Calculated properties

Formula & Case & Functional & Remark & Bader charge of Hf (ground state) [e] & Bader charge of Hf (with the core hole, counting its charge) [e] \\
\hline
monoclinic HfO2(-111) hydroxylated to 2.3 bridged and 2.3 terminal OH groups/nm² & surface Hf atom (bonded to 6 O, and to O of the adsorbate; 2.0 Å below the adsorbate-free surface's top heavy atom) beside intact adsorbed hexafluoroacetylacetone (enol), surface concentration Γ = 0.76 nm⁻² & r2SCAN on r2SCAN+rVV10 geometries & at best metastable, as a reacted form is lower; a bond of the surface opens & 2.65 & 2.79 \\